Ti₂ZrSe₅Te (P3m1) by r²SCAN+rVV10 => N(E) within ~0.2 eV of E_F 0.216 states/eV per atom
Cs3RuO4 (I4/mmm) by r2SCAN meta-GGA => N(E) within ~0.2 eV of E_F 0.647 states/eV per atom, electron spin polarization in an energy window around E_F 100 %, maximum spin magnetic moment on a single atom 0.662 μ_B
Ni₂AsI (R3m), at 1 GPa by rev-vdW-DF2 => N(E) within ~0.2 eV of E_F 1.071 states/eV per atom, Fermi velocity averaged over the Fermi surface 2.754 10⁵ m/s
Ga₄SbBi₃ (R3m) by MS0 => N(E) within ~0.2 eV of E_F 0.083 states/eV per atom
Al₃P₂Sb (Immm) by DFT (PBEsol) => N(E) within ~0.2 eV of E_F 0.256 states/eV per atom
cubic SrNbO₃, +1.6% biaxial strain in the (111) plane, other dimensions held by LAK => N(E) within ~0.2 eV of E_F 0.258 states/eV per atom
AuCuPS₄ (I4̄) by mBEEF => N(E) within ~0.2 eV of E_F 0.546 states/eV per atom
ScSi₂ (Cmcm), +3% shear strain between [010] and [100] by vdW-DF3-opt2 => N(E) within ~0.2 eV of E_F 0.390 states/eV per atom
YAu₂GaAl (P4/nmm), +1.6% biaxial strain in the (001) plane by r2SCAN meta-GGA => N(E) within ~0.2 eV of E_F 0.433 states/eV per atom, direction-averaged in-plane stress σ_ip (positive for tension) 1.560 GPa
Hf₃Ge₂ (P4/mbm) by DFT (PBEsol) => N(E) within ~0.2 eV of E_F 0.692 states/eV per atom
Au₂In₄Bi (I4mm) by DFT (PBEsol) => N(E) within ~0.2 eV of E_F 0.402 states/eV per atom
NbFe₄Rh (F4̄3m), spins up-up-down-down by r2SCAN meta-GGA => N(E) within ~0.2 eV of E_F 1.187 states/eV per atom, maximum spin magnetic moment on a single atom 2.361 μ_B
AuCd2 (Immm) by PBEsol+D3+SOC => N(E) within ~0.2 eV of E_F 0.290 states/eV per atom, Fermi velocity averaged over the Fermi surface 12.24 10⁵ m/s
Ti2CoPt2CuAl2 (P-4m2) by r2SCAN meta-GGA (remark: not the ground state) => N(E) within ~0.2 eV of E_F 0.281 states/eV per atom, electron spin polarization in an energy window around E_F 10.62 %, maximum spin magnetic moment on a single atom 1.727 μ_B
V₃CAs (Cmcm) by r2SCAN meta-GGA => N(E) within ~0.2 eV of E_F 0.738 states/eV per atom, G_Hill 85.43 GPa, polycrystalline Young's modulus (Hill) 224.6 GPa, isotropic Poisson ratio (VRH) 0.314, longitudinal sound speed in the polycrystalline material 6.889 km s⁻¹, polycrystalline transverse sound velocity 3.586 km s⁻¹
V3Al2C2N3 (R3m), -3% biaxial strain in the (10-10) plane, other dimensions held by DFT (PBEsol) => N(E) within ~0.2 eV of E_F 0.349 states/eV per atom, E(ε) − E(0) 38.40 meV atom⁻¹, direction-averaged in-plane stress σ_ip (positive for tension) -25.43 GPa
Mo₂PtS₆ (P3̄m1) by DFT-LDA => N(E) within ~0.2 eV of E_F 0.276 states/eV per atom
Tl₂InBi₃ (P4/mmm) by LDA (VWN) => N(E) within ~0.2 eV of E_F 0.481 states/eV per atom
Ta₅Mn (Cmmm) by SCAN+rVV10 => N(E) within ~0.2 eV of E_F 0.972 states/eV per atom
LuAu₂ (P6/mmm), +2.4% uniaxial strain along [0001] by r2SCAN meta-GGA => N(E) within ~0.2 eV of E_F 0.546 states/eV per atom, Fermi velocity averaged over the Fermi surface 6.325 10⁵ m/s, applied uniaxial stress (σ > 0 for tension) 2.301 GPa
TiPtAl (P63/mmc) by DFT (PBEsol) => N(E) within ~0.2 eV of E_F 0.695 states/eV per atom
Sr₄CaZn (P4/mmm), -2.4% biaxial strain in the (001) plane by r2SCAN meta-GGA => N(E) within ~0.2 eV of E_F 1.145 states/eV per atom, E(ε) − E(0) 4.675 meV atom⁻¹, direction-averaged in-plane stress σ_ip (positive for tension) -0.751 GPa
SrFeSn₃ (I4mm) by SCAN+rVV10 => N(E) within ~0.2 eV of E_F 0.626 states/eV per atom, electron spin polarization in an energy window around E_F -44.53 %, maximum spin magnetic moment on a single atom 2.330 μ_B
A15 Mo₃Pt, at 20 GPa by HSE12s (remark: doubtful: the cells may be in different spin or electronic states, so their differences needn't come from the stated change) => N(E) within ~0.2 eV of E_F 0.612 states/eV per atom
TaPtSe₄ (P2/m) by MS1 => N(E) within ~0.2 eV of E_F 0.525 states/eV per atom
Ca₂IrO₄ (I4/mmm) by r²SCAN+SOC => N(E) within ~0.2 eV of E_F 0.354 states/eV per atom
ZrTiTe4 (P2/m), -2.4% biaxial strain in the (100) plane by rev-vdW-DF2 (remark: doubtful: the average over energy may be far from the value at the Fermi level itself, and can even change the other way) => N(E) within ~0.2 eV of E_F 0.385 states/eV per atom
Hf₅ZrZn₂O₂ (Amm2), at 16 GPa by optB86b-vdW => N(E) within ~0.2 eV of E_F 0.636 states/eV per atom
Gd₂AgZn (P4/mmm), +1% biaxial strain in the (001) plane by r2SCAN meta-GGA => N(E) within ~0.2 eV of E_F 0.728 states/eV per atom, Fermi velocity averaged over the Fermi surface 3.545 10⁵ m/s, electron spin polarization in an energy window around E_F 18.50 %, maximum spin magnetic moment on a single atom 6.947 μ_B, E(ε) − E(0) 1.039 meV atom⁻¹, direction-averaged in-plane stress σ_ip (positive for tension) 0.850 GPa
Sn₃Te₄ (C2/m), at 4.5 GPa by TM => N(E) within ~0.2 eV of E_F 0.301 states/eV per atom
Ta₃Co₄Ag (P3m1) by DFT (PBEsol) => N(E) within ~0.2 eV of E_F 1.176 states/eV per atom, electron spin polarization in an energy window around E_F -43.63 %, maximum spin magnetic moment on a single atom 1.739 μ_B
MgCdHg2S4 (P4mm) by DFT (PBEsol) => N(E) within ~0.2 eV of E_F 0.255 states/eV per atom